First-principles data

r2SCAN+rVV10 on rescaled rev-vdW-DF2 geometries gives a layer of atomic F on the Si/Ti-terminated C54-TiSi2(131) surface (axes a < b < c, 9.5 F atoms/nm²) (remark: the same calculation in rev-vdW-DF2 missed its lab check on pure metals; metastable, as a structure with a displaced host atom lies lower) an average binding energy per F with μ_F = E(HF, g) − ½ E(H2, g), negative if exothermic of -1.47 eV.
r2SCAN+rVV10 on rescaled rev-vdW-DF2 geometries predicts that the F-covered Rh(111) surface (5.3 F atoms/nm²) (remark: the same calculation in rev-vdW-DF2 missed its lab check on pure metals; the slab may have a lower magnetic state) has an average binding energy per F with μ_F = E(HF, g) − ½ E(H2, g), negative if exothermic of -0.09 eV.